Simulation summary

With r2SCAN meta-GGA, we obtain for an O atom (bonded to 1 In and 3 Zn; 2.66 Å from the defect) at an O vacancy holding one H (charge +1; as H on metal; the missing O was bonded to 1 In and 3 Zn; nearest metals Zn at 1.7 Å, In at 1.9 Å, Zn at 2.2 Å, Zn at 2.7 Å and In at 3.3 Å) in amorphous In-Zn oxide (In:Zn = 1:2) (remark: such values missed their lab check; a learned potential made the glass) a ¹⁷O QCC (C_Q) of -3.24 MHz and an asymmetry η$_Q$ of the quadrupole coupling tensor of 0.66. Calculations on an O atom (bonded to 1 In, 1 Ga and 2 Zn at 1.85 to 2.32 Å) in amorphous In-Ga-Zn oxide (In:Ga:Zn = 2:1:3) (defect-free, quenched sample 6) with r2SCAN with semicore states (remark: such values missed their lab check; a learned potential made the glass) yield a ¹⁷O QCC (C_Q) of 2.72 MHz. With HSE06 on r2SCAN geometries, we obtain for an O atom (bonded to 3 Ga; 2.96 Å from the defect) at an O vacancy holding one H (charge -1; as H on metal; the missing O was bonded to 3 Ga; nearest metals Ga at 1.8 Å, Ga at 1.8 Å, Ga at 1.9 Å, Zn at 3.6 Å and Ga at 3.6 Å) in amorphous Ga-Zn-O with Ga:Zn = 5:1 (remark: such values missed their lab check; a learned potential made the glass; metals trap two of the electrons) a ¹⁷O QCC (C_Q) of 5.57 MHz. Calculations on an O atom (bonded to 2 In and 1 Ga; 2.98 Å from the defect) at an O vacancy (charge +2; the missing O was bonded to 1 In and 2 Ga; nearest metals Ga at 1.7 Å, Ga at 2.0 Å, In at 2.5 Å, Ga at 3.0 Å and Ga at 3.0 Å) in amorphous In-Ga oxide (In:Ga = 1:2) with r2SCAN meta-GGA (remark: such values missed their lab check; a learned potential made the glass) yield a ¹⁷O QCC (C_Q) of 5.05 MHz and an asymmetry η$_Q$ of the quadrupole coupling tensor of 0.33. With HSE06 on r2SCAN geometries, we obtain for an O atom (bonded to 2 In and 1 Ga; 3.19 Å from the defect) at an O vacancy holding one H (charge +1; as H on metal; the missing O was bonded to 1 In, 1 Ga and 1 Zn; nearest metals Ga at 1.9 Å, Zn at 2.2 Å, Zn at 2.7 Å, In at 3.0 Å and Ga at 3.7 Å) in amorphous InGaZnO_x (In/Ga/Zn molar ratio 2/1/2) (remark: such values missed their lab check; a learned potential made the glass) a ¹⁷O QCC (C_Q) of 6.00 MHz. Calculations on an O atom (bonded to 1 Ga and 2 Zn; 3.13 Å from the defect) at interstitial H (charge -1; as H on metal; nearest metals Zn at 1.6 Å, Zn at 1.7 Å, Zn at 2.8 Å, Zn at 3.1 Å and Zn at 3.2 Å) in amorphous Ga-Zn-O with Ga:Zn = 1:5 with r2SCAN meta-GGA (remark: such values missed their lab check; a learned potential made the glass; usually not the lowest form at this charge; includes a lasting rearrangement of the glass; the sign means little, as η is near 1) yield a ¹⁷O QCC (C_Q) of 4.61 MHz and an asymmetry η$_Q$ of the quadrupole coupling tensor of 0.94. Calculations on an O atom (bonded to 2 In and 2 Ga; 2.86 Å from the defect) at interstitial H (charge -1; as H on metal; nearest metals In at 1.8 Å, In at 2.1 Å, Ga at 2.7 Å, In at 3.2 Å and Ga at 3.4 Å) in amorphous In-Ga-O with In:Ga = 1:1 with LAK on r2SCAN geometries (remark: such values missed their lab check; a learned potential made the glass; usually not the lowest form at this charge; includes a lasting rearrangement of the glass; the sign means little, as η is near 1) yield a ¹⁷O QCC (C_Q) of 1.94 MHz. Calculations on an O atom (bonded to 2 In and 1 Ga; 3.11 Å from the defect) at an O vacancy (charge +2; the missing O was bonded to 2 In and 2 Ga; nearest metals Ga at 2.1 Å, In at 2.3 Å, Ga at 2.4 Å, In at 2.7 Å and Ga at 3.3 Å) in amorphous InGaZnO_x (In/Ga/Zn molar ratio 2/3/1) with LAK on r2SCAN geometries (remark: such values missed their lab check; a learned potential made the glass) yield a ¹⁷O QCC (C_Q) of -4.32 MHz.